Q: What does r²SCAN give for Zr<sub>i</sub> diffusion in ferroelectric orthorhombic HfO<sub>2</sub> (path: the lowest for long-range travel along one line, charge +4) (remark: depends on the cell's size; a rival form or path lies close; not checked against measurements)?
A: The migration volume (positive if pressure raises the barrier) is -4.0 Å³, the slope of migration energy vs. tensile biaxial strain in the (001) plane is 80 meV/% and the strain derivative of the migration barrier for uniaxial stress along [100] (tensile strain positive) is 29 meV/%.